At the PBEsol level, hexagonal ScSe in P-6m2 shows a resistivity from phonons at 300 K (in the basal plane) of 45.85 μΩ cm, a resistivity from phonons at 300 K (along c) of 64.35 μΩ cm, an electron-phonon coupling constant λ of 0.556 and an electrons' mean free path at 300 K of 2.343 nm. According to AM05, CdO in Fm-3m (-2.4% uniaxial strain along [001]) has a lowest optical phonon at the zone centre (negative if imaginary) of 224.2 cm⁻¹.